Within HSE06 on r2SCAN geometries, an H atom (neighbours Zn at 1.72 Å (which has 3 O), In at 1.93 Å (4 O); nearest O at 2.87 and 2.87 Å) at an O vacancy holding two H (charge 0; as two H on metals; the missing O was bonded to 2 In and 2 Zn; nearest metals Zn at 2.1 Å, In at 2.2 Å, Zn at 2.6 Å, In at 3.2 Å and Ga at 3.4 Å) in amorphous InGaZnO4 of low density (5.24 g/cm³) (remark: such values missed their lab check, which had only other elements; a learned potential made the glass; includes a lasting rearrangement of the glass) is found to have a quadrupole coupling C_Q of ²H of 0.061 MHz and a field-gradient asymmetry η of 0.20.